Simulation summary

At the r2SCAN molecular dynamics level, the recoil ejection of MoH from the surface of clean Mo(110) surface after addition of 21.5 H/nm² (single trajectory, E_recoil = 10.29 eV, whole-group kick of MoH (shared ligands counted) outward along the normal, 10 Mo-Mo + 3 Mo-H + 1 H-Mo anchoring bonds, Mo depth 1.17 Å below the highest atom, 0.84 nm² cell at 0 K, departing fragment = kicked atoms + attached ligands − anything broken off) shows a height gained by the departing fragment at t = 111.9 fs of 3.52 angstrom, a height gained by the departing fragment at t = 145.61 fs of 4.02 angstrom and a height gained by the departing fragment at t = 187.99 fs of 4.51 angstrom. At the r2SCAN molecular dynamics level, the recoil ejection of CuH from the surface of clean Cu(111) surface after addition of 6.1 H/nm² (single trajectory, E_recoil = 5.365 eV, whole-group kick of CuH (shared ligands counted) outward along the normal, 9 Cu-Cu + 1 Cu-H + 2 H-Cu anchoring bonds, Cu depth 0.94 Å below the highest atom, 0.66 nm² cell at 0 K, departing fragment = kicked atoms + attached ligands − anything broken off) shows a height gained by the departing fragment at t = 134.82 fs of 3.53 angstrom and a height gained by the departing fragment at t = 178.82 fs of 4.00 angstrom. According to r2SCAN molecular dynamics, the recoil ejection of HfCl from the surface of Cl-covered monoclinic HfO₂(-111) with 2.3 terminal (on-top) and 6.9 bridging Cl per nm² (one trajectory at a recoil energy of 22.87 eV, collective outward-normal kick to HfCl including bridging ligands, 4 Hf-O, 2 Hf-Cl and 2 Cl-Hf surface bonds, Hf 2.16 Å below the highest atom, 1.31 nm² cell, 0 K, departing species defined as the kicked atoms and any ligands hanging on them, excluding any that split off) (remark: may be off, as the trajectory didn't conserve energy well) has a height gained by the departing fragment at t = 113.14 fs of 3.52 angstrom, a height gained by the departing fragment at t = 149.85 fs of 4.00 angstrom, a height gained by the departing fragment at t = 191.74 fs of 4.53 angstrom, a height gained by the departing fragment at t = 234.13 fs of 5.01 angstrom, a height gained by the departing fragment at t = 273.16 fs of 5.53 angstrom and a height gained by the departing fragment at t = 316.35 fs of 6.01 angstrom. According to r2SCAN molecular dynamics, the recoil ejection of Si(CH3)2 from the surface of amorphous SiO2 with 4.1 Si-CH3 per nm² (kick along the outward normal to the group Si(CH3)2 as a whole, which has 2 Si-O bonds to the surface and whose Si lies 2.64 Å below the highest atom, 1.45 nm² cell at 0 K, one trajectory after a recoil of 15.83 eV, the departing fragment being the kicked atoms with any ligands that hung on them, less any that have broken away) (remark: a learned potential made the glass) has a height gained by the departing fragment at t = 72.18 fs of 3.50 angstrom, a height gained by the departing fragment at t = 89.35 fs of 4.02 angstrom, a height gained by the departing fragment at t = 116.35 fs of 4.52 angstrom, a height gained by the departing fragment at t = 150.71 fs of 5.01 angstrom, a height gained by the departing fragment at t = 189.79 fs of 5.51 angstrom and a height gained by the departing fragment at t = 233.27 fs of 6.00 angstrom. At the r2SCAN molecular dynamics level, the recoil ejection of ZrF from the surface of fluorinated monoclinic ZrO₂(-111) surface with 18.0 F atoms per nm² (outward normal recoil of the entire ZrF group, E = 15.45 eV (3 Zr-O + 4 Zr-F bonds to the substrate, Zr depth 1.80 Å from the topmost atom), 1.33 nm² lateral cell, 0 K, 1 trajectory, ejected fragment = kicked atoms + ligands carried along − any that split off) shows a height gained by the departing fragment at t = 98.34 fs of 3.53 angstrom, a height gained by the departing fragment at t = 119.46 fs of 4.02 angstrom, a height gained by the departing fragment at t = 143.12 fs of 4.55 angstrom, a height gained by the departing fragment at t = 166.72 fs of 5.01 angstrom and a height gained by the departing fragment at t = 194.8 fs of 5.54 angstrom.